| Crystal | Case | Functional | Remark | Result |
|---|---|---|---|---|
| Ga-site vacancy close to the interface of Si3N4 on the polar Al0.25Ga0.75N faces | 3.2 Å deep in Al0.25Ga0.75N, measured from interface 1 (metal-polar (0001) face of Al0.25Ga0.75N against Si3N4), 4 N neighbours | HSE06 | one site in one model | net spin moment (charge state -2) 1 μB; shortest distance across the vacancy, N-N (charge state -2) 3.49 Å; largest Hirshfeld spin of one atom, on N (charge state -2) 0.74 μB |
| O dangling bond (backed by one Si) with added H near the interface of amorphous SiO2 on monolayer MoS2 | 1.1 angstroms inside the SiO2 (amorphous) from interface 1 | HSE06+D3(BJ) | one site in one model | net spin moment (charge state 0) 0.00 μB |
| near-interface V_Si for SiO2 on polar-face 4H-SiC (model 4) | 6.4 Å from the SiO2/4H-SiC(000-1) interface (C face, interface 2), on the SiC side, site bonded to 4 C | HSE06 | one site in one model | net spin moment (charge state -4) 0.00 μB; shortest distance across the vacancy, C-C (charge state -4) 3.32 Å |
| O vacancy with added 2 H near the interface of amorphous Al2O3 on SnO(001) | in the SnO, 2.7 Å away from interface 1 | HSE06+D3(BJ) | one site in one model; the passivant doesn't stay bonded at the defect | net spin moment (charge state +4) 0.00 μB |
| interstitial H near the interface of orthorhombic Hf0.5Zr0.5O2(100) on amorphous Al2O3 | 3.5 Å into the amorphous Al2O3 from interface 1, bonded to 1 O at charge +1, bonded to 2 Al at charge -1 | HSE06 | one site in one model | net spin moment (charge state 0) 1 μB; intrinsic atomic orbital (IAO) charge of the H atom (charge state 0) 0.04 e; largest Hirshfeld spin of one atom, on H (charge state 0) 0.40 μB |
| V_N+H defect near the interface of a pseudomorphic Al0.25Ga0.75N film on GaN(0001) | 1.0 Å into the Al0.25Ga0.75N from interface 1, the Ga face, (0001), of GaN against Al0.25Ga0.75N | HSE06 | one site in one model; the passivant doesn't stay bonded at the defect; its depth differs with its charge | net spin moment (charge state +4) 0.00 μB; length of the H atom's shortest bond, to N (charge state +4) 1.020 Å; intrinsic atomic orbital (IAO) charge of the H atom (charge state +4) 0.27 e |
| one F atom on free-standing graphene with a divacancy whose 4 rim atoms each carry one H | where it lands | rev-vdW-DF2 on r²SCAN+rVV10 geometries | - | net spin moment 0.98 μB |
| interstitial H near the interface of HfO2 on GaN(0001) | 4.6 Å into the amorphous HfO2 from interface 2, the N face, (000-1), of GaN against HfO2, bonded to 1 O at charge +1, bonded to 3 Hf at charge -1 | HSE06 | one site in one model; the H stays a proton, with its electrons on the stack's own atoms | net spin moment (charge state 0) 1 μB; length of the H atom's shortest bond, to O (charge state 0) 0.973 Å; intrinsic atomic orbital (IAO) charge of the H atom (charge state 0) 0.37 e; largest Hirshfeld spin of one atom, on Hf (charge state 0) 0.26 μB |
| an O vacancy with added 2 H near the interface of amorphous ZrO2 on amorphous Al2O3 | 0.1 Å into the amorphous Al2O3 from interface 1 | HSE06 | one site in one model | net spin moment (charge state -1) 1 μB; largest Hirshfeld spin of one atom, on Zr (charge state -1) 0.47 μB |
| Ga vacancy near the SiO2/GaN(1-100) interface | 3.4 Å deep in GaN, measured from interface 2, 4-fold coordinated by N | HSE06 | one site in one model; a broken-symmetry spin state | net spin moment (charge state +1) 0.00 μB; shortest distance across the vacancy, N-N (charge state +1) 3.54 Å; largest Hirshfeld spin of one atom, on N (charge state +1) 0.79 μB |
| near-interface oxygen vacancy in a-La2O3/a-SiO2 | interface 2, depth 3.3 Å into a-SiO2, 2 silicon neighbors | HSE06 | one site in one model | net spin moment (charge state 0) 0.00 μB; shortest distance across the vacancy, Si-Si (charge state 0) 2.38 Å |
| V_O–F complex near the m-HfO2(001)/a-SiO2 interface | d = 5.9 Å from interface 1 into m-HfO2 | HSE06 | one site in one model | net spin moment (charge state 0) 1 μB; length of the F atom's shortest bond, to Hf (charge state 0) 2.211 Å; intrinsic atomic orbital (IAO) charge of the F atom (charge state 0) -0.48 e; largest Hirshfeld spin of one atom, on Hf (charge state 0) 0.32 μB |